Simulation summary

formula, case, functional, remark, "log10(r_net / s⁻¹) per site at 250 °C, competing reactions neglected", "log10(r_net / s⁻¹) per site at 400 °C, competing reactions neglected", "log10(r_net / s⁻¹) per site at 550 °C, competing reactions neglected"
amorphous SiO2 with 4.1 OH per nm², "reaction O-[C5H15N2Si]* + MoCl5 → O-MoCl4* + [C5H15N2Si]Cl at a full inhibitor layer of tris(dimethylamino)(methyl)silane (bound by SiMe(NMe2)3 + H* → SiC5H15N2* + C2H7N; 1.4 per nm²), less one molecule per cell,, 1.45 nm² cell, gas at 10 Pa", transition-state theory on rev-vdW-DF2//r2SCAN+rVV10, not checked against measurements; one patch of a glass that a learned potential made; the slab has a lower form; with estimated vibrations, -19.4, -15.4, -12.8